Computed values

With DD-PBE0 on HSE06 geometries, we obtain for a calcium–silicon defect pair (CaHf–SiHf) in monoclinic hafnium oxide (charge -1, spin 1/2, about C1 symmetry, nucleus: Hf with 7 O at 2.02 to 2.33 Å, 3.54 Å from the atom with the most spin) (remark: this charge is never the stable one) a net spin within the atom's Voronoi cell of -0.001 electrons. With r²SCAN on HSE06 geometries, we obtain for a boron–germanium defect pair (BC–GeSi) in 4H-silicon carbide [P6₃mc] (4H polytype, charge 0, spin 1/2, on the hexagonal site of Si and the quasi-cubic site of C, about C1 symmetry, nucleus: Si with 4 C at 1.88 to 1.89 Å, 4.81 Å from the atom with the most spin) a net spin within the atom's Voronoi cell of 0.010 electrons.